According to PBE0-D3(BJ)//ωB97X-D3(BJ), the gas-phase dissociation ZnMe2(SMe2) → ZnMe(SMe2) + CH3 (remark: not checked against measurements) has a bond dissociation energy at 0 K of 3.05 eV. According to transition-state theory on optB88-vdW//r2SCAN+rVV10, bis(ethylcyclopentadienyl)ruthenium adsorbed on a full inhibitor layer of ethanol (bound by EtOH + OH* → C2H5O* + H2O; 4.5 per nm²), less one molecule per cell, on hydroxylated (-111) surface of monoclinic ZrO<sub>2</sub>, with 4.5 bridging OH groups per nm² (1.33 nm² supercell, gas pressure 10 Pa) (remark: not checked against measurements; with estimated vibrations) has a log10 θ<sub>eq</sub> of the intact molecule at 250 °C, neglecting reactions of -5.1. According to ωB97X-D3(BJ), gaseous PHMe2 (name: dimethylphosphine) has a ZPE correction of 2.303 eV. According to HSE06 on r2SCAN geometries, a Ga atom (neighbours O at 1.83, 1.83 and 1.85 Å; nearest metal Zn at 2.88 Å; 1.82 Å from the defect) with the most spin in its sphere at an O vacancy (charge +1; the missing O was bonded to 1 In and 2 Ga; nearest metals Ga at 1.8 Å, Ga at 1.8 Å, In at 2.3 Å, Zn at 3.1 Å and Ga at 3.4 Å) in amorphous mixed oxide of indium, gallium and zinc in the atomic proportions 1:1:2 (remark: not checked against measurements; a learned potential made the glass; this method's Ga and In couplings were 30 to 70% too small in two measured radicals; the isotropic part lacks core polarization; this form is never the stable one in HSE06) has an A<sub>iso</sub>(⁶⁹Ga) of 858 MHz, a smallest-magnitude principal value of the ⁶⁹Ga hyperfine tensor of 807 MHz, a principal ⁶⁹Ga hyperfine coupling constant of intermediate magnitude of 810 MHz and a ⁶⁹Ga hyperfine principal value (largest in magnitude) of 957 MHz. According to rev-vdW-DF2//r2SCAN+rVV10, acetone adsorbed on Si(100)-(2×1), with one H on each dimer atom (coverage 0.85 per nm², intact) (remark: not checked against measurements; at best metastable, as a reacted form is lower in r2SCAN+rVV10) has a ΔE<sub>ads</sub> (negative means binding) of -0.33 eV. At the HSEsol level, a F atom occupying an O lattice site paired with a missing Zn atom in wurtzite zinc oxide in #186 (charge-state-specific ground-state geometry) (remark: not checked against measurements) shows a charge-state transition level (-/0) referenced to the VBM of 0.68 eV, a rate of change with pressure of E<sub>T</sub> − E<sub>V</sub> for the (0/-1) level of -9 meV/GPa and a d(E<sub>C</sub> − E<sub>T</sub>)/dp, 0/-1 level of 23 meV/GPa. According to rev-vdW-DF2, the surface reaction CH<sub>2</sub>NH<sub>2</sub>(a) → CH<sub>2</sub>NH(a) + H(a) on the Si termination of hexagonal MoSi<sub>2</sub>(10-11) (remark: this method missed its lab check; the surface itself rearranges) has an activation energy from the adsorbed reactant of 0.90 eV. According to r2SCAN+rVV10, the reaction N-H* + Ru(EtCp)2 → N-Ru(EtCp)* + EtCpH (Ru(EtCp)2 = bis(ethylcyclopentadienyl)ruthenium) on a-Si<sub>2</sub>N<sub>2</sub>O surface with 1.7 NH<sub>2</sub> nm⁻², 3.4 OH nm⁻² and 3.4 NH nm⁻² (A = 1.18 nm² per cell) (remark: its edge-sharing tetrahedra may be unusually reactive; one patch of a glass that a learned potential made; the slab has a lower form) has a newly formed Ru-N bond length in the product of 1.96 Å. According to B2GP-PLYP-D3(BJ)//ωB97X-D3(BJ), the gas-phase dissociation FeO → Fe + O (remark: not checked against measurements) has a bond dissociation energy at 0 K of 3.36 eV. At the DFT-PBEsol level, Hf<sub>0.5</sub>Zr<sub>0.5</sub>O<sub>2</sub> (polar orthorhombic Pca2₁) doped with Be on 9.38% of the cation sublattice and charge-balanced by vacancies on 4.69% of O sites (no applied stress, one SQS realization with cell contents Zr<sub>15</sub>Hf<sub>14</sub>Be<sub>3</sub>O<sub>61</sub>) (remark: not checked against measurements) shows an arithmetic mean of the Voigt and Reuss bulk moduli of 191 GPa and a shear modulus G (VRH) of 85 GPa. At the PBE0-D3(BJ) on r2SCAN+rVV10 geometries level, the reaction Al-O + HBr → Al-Br + H-O of one molecule with one Al-O bond in a-Al<sub>2</sub>O<sub>3</sub> (for a single typical 1.91 Å bond, target Al 5-fold coordinated by O, leaving O 4-fold by Al at 91°, 92° and 156° to the bond) (remark: the same calculation in r2SCAN+rVV10 missed its lab check on reaction energies; a learned potential made the glass; other bonds change too; the search is unsure in glasses with a metal; the molecule falls apart with no barrier; the attacked bond doesn't fully break) shows an energy of the product minus that of the free molecule plus the empty glass of 2.65 eV. According to RPBE//r2SCAN+rVV10, a neutral As atom on Ge's site in Ge(110) surface with H termination (A = 1.36 nm² per surface cell) (remark: r2SCAN+rVV10 missed its lab check) has an E(top layer) − E(layer 6) of 0.34 eV, an E(layer 2) − E(layer 6) of 0.10 eV, a segregation energy, 6th atomic layer → 3rd atomic layer (negative = favourable) of 0.03 eV, a segregation energy from the sixth to the fourth atomic layer, negative if favourable of -0.01 eV and a segregation energy from the sixth atomic layer to the top atomic layer, with that site's H gone to the gas as ½ H2 (negative if favourable) of -1.21 eV.